* monoclinic AlW5 in #12: vdW-DF3-opt2 N(E) within ~0.2 eV of EF 0.530 states/eV per atom
* cubic Cu7Cd in #225, external pressure of 10 GPa: LAK N(E) within ~0.2 eV of EF 0.286 states/eV per atom